Calculated properties

r2SCAN+rVV10 run on bare Al(111), surface Al atom (bonded to 9 Al, and to F of the adsorbate; 0.2 Å above the adsorbate-free surface's top heavy atom; one of 2 alike) beside the adsorbed product of the step WF5* → WF4* + F* (earlier: WF6 dissociates at its bond to F), coverage 0.91 per nm² (remark: not fully relaxed in its magnetic state; may be in another magnetic state; the product may have lower forms) finished: shortest bond length Al-Al = 2.79 Å, longest bond length Al-Al = 3.01 Å, bond length Al-F (to the adsorbate) = 1.89 Å
r2SCAN molecular dynamics run on HCl-treated Si(110) (starting termination of one H per top Si, uptake of 2.4 HCl per nm²), recoil ejection of Cl from the surface, Cl atom 1.01 Å below the topmost atom, with 1 Cl-Si bond to the surface, 9.322 eV recoil along the outward surface normal, 1.25 nm² cell, 0 K, single trajectory finished: gain in potential energy (at 7.6 fs) = 0.22 eV, gain in potential energy (at 15.4 fs) = 0.79 eV, gain in potential energy (at 22.2 fs) = 1.45 eV, gain in potential energy (at 30.88 fs) = 2.30 eV, gain in potential energy (at 40.28 fs) = 3.01 eV, gain in potential energy (at 50.56 fs) = 3.74 eV
ωB97M-V//r2SCAN+rVV10 run on β-PbF2(111) surface, reaction Pb* + 2 F* + 2 Zn(C2H5)2(g) → Pb vacancy + Pb(C2H5)2(g) + 2 ZnF(C2H5)(g) at a top Pb atom (originally bonded to 7 F), cell area 1.35 nm² (remark: r2SCAN+rVV10 missed its lab check on which materials etch; may include a rearrangement of the surface; the vacancy's form may be peculiar to r2SCAN+rVV10) finished: overall reaction energy per atom removed = 3.40 eV
PBEsol on r2SCAN geometries run on Ni2Si (nickel silicide) (space group Pnma), niobium diffusion via vacancies, at a Ni lattice site with a paired Ni vacancy, cell axes ordered b < a < c, rich limits bounded by the pure elements or by spontaneously forming vacancies, no competing compounds included (remark: the same calculation in r2SCAN missed its lab check; diffusion in real samples may be far faster) finished: activation energy of diffusion with equilibrium vacancies (Ni-rich) = 2.80 eV, activation energy of diffusion with equilibrium vacancies (Si-rich) = 1.86 eV
HSE06 on r2SCAN geometries run on amorphous In-Ga-Zn oxide (In:Ga:Zn = 1:1:4), Zn atom (bonded to 4 O at 1.92 to 2.10 Å), defect-free, quenched sample 5 (remark: such values missed their lab check; a learned potential made the glass) finished: quadrupole coupling C_Q of ⁶⁷Zn = 23.6 MHz
r2SCAN on HSE06 geometries run on sapphire (Al2O3), substitutional germanium impurity at the aluminum site next to a substitutional lanthanum impurity at the aluminum site, charge +2, spin 1/2, about C1 symmetry, nucleus: Al with 6 O at 1.78 to 2.24 Å, 2.24 Å from the atom with the most spin finished: quadrupole coupling eQVzz/h of ²⁷Al = -8.11 MHz, net spin on the atom (in its Voronoi cell) = -0.004 electrons
r2SCAN run on amorphous In-Ga-Zn-O (In:Ga:Zn = 2:1:3), O atom (bonded to 1 In and 2 Ga at 1.83 to 2.23 Å), pristine structure from quench run 4 (remark: such values missed their lab check; a learned potential made the glass) finished: quadrupole coupling C_Q of ¹⁷O = 3.96 MHz, field-gradient asymmetry η = 0.24
r2SCAN run on RuAl (space group Pm-3m), Ti-C pair (Ti on Al's site and interstitial C), CsCl type structure, 108-site supercell, 4.52 Å apart, sharing 1 host neighbour, C beside 2 Al and 4 Ru (remark: not checked against measurements) finished: binding energy (positive if they attract) = -0.030 eV
PBEsol run on bare Rh(111), band of the Mo-O stretch of O bonded to Mo (one mode per cell) at the reacting site after the step MoO2Cl* → MoO2* + Cl* (earlier: MoO2Cl2 dissociates at its bond to Cl), 1.0 nm² cell (remark: not checked against measurements; the product may have lower forms) finished: infrared intensity (per cell, field normal to the surface) = 76 km/mol
optB88-vdW//rev-vdW-DF2 run on splitting of surface-bound Si2Cl6 into surface-bound SiCl2SiCl3 and Cl on the Co/Si-terminated (100) face of CoSi already carrying 3.4 PF3 adsorbates per square nanometer, A = 1.17 nm² (remark: the same calculation in rev-vdW-DF2 missed its lab check on clean surfaces' barriers) finished: activation barrier from the adsorbed reactant = 0.15 eV, energy of the transition state relative to the gas-phase reactant = -1.10 eV, energy of the transition state less that on the clean surface, both relative to the gas = 0.57 eV
transition-state theory on ωB97M-V//r2SCAN+rVV10 run on β-ZrF4(-111), ligand transfer F* + SiBr4 → Br* + SiFBr3, which hands Br to a top Zr atom (originally bonded to 6 F), 1.80 nm² cell (remark: r2SCAN+rVV10 missed its lab check on barriers) finished: log10 of the rate of crossing the barrier in s⁻¹ (from the gas at 1 Torr, per free site, 150 °C) = -6.2, log10 of the rate of crossing the barrier in s⁻¹ (from the gas at 1 Torr, per free site, 250 °C) = -5.1, log10 of the rate of crossing the barrier in s⁻¹ (from the gas at 1 Torr, per free site, 350 °C) = -4.3, log10 of the rate constant of crossing the barrier in s⁻¹ (from the adsorbed state, 150 °C) = -0.1, log10 of the rate constant of crossing the barrier in s⁻¹ (from the adsorbed state, 250 °C) = 2.1, log10 of the rate constant of crossing the barrier in s⁻¹ (from the adsorbed state, 350 °C) = 3.6
r2SCAN+rVV10 run on α-cristobalite SiO2(101) with a single-silanol density of 4.9 nm⁻², band of the rock of CH3 bonded to N (mixed with the antisymmetric N-C stretch of CH3 bonded to N; the 3rd highest in wavenumber of 3 such; 6 modes per cell) at the reacting site after the step B-O-H* + Hf(NMe2)4 → B-O-Hf(NMe2)3* + HNMe2 (earlier: BCl3 binds at O-H and loses Cl as HCl, then H2O replaces the grafted group's Cl with OH, releasing HCl (twice)), simulation cell of 1.6 nm² (remark: such values missed their lab check in r2SCAN+rVV10; the product may have lower forms) finished: harmonic wavenumber (intensity-weighted mean) = 1079 cm-1, harmonic wavenumber with D in place of H = 830 cm-1